NiAs-type IrSb, +3.6% uniaxial strain along [1-100] | LDA | average DOS within approximately ±0.2 eV of the Fermi level: 0.504 states/eV per atom | average v_F: 7.123 10⁵ m/s | strain-induced change in total energy: 6.619 meV/atom | uniaxial tensile stress (negative in compression): 3.474 GPa